Simulation summary

TaIrCo [P6_3/mmc, No. 194], substitutional niobium on the tantalum site, 16.7% Nb-doped; GAM; density of states N(E) averaged over approximately EF ± 0.4 eV 0.721 states/eV per atom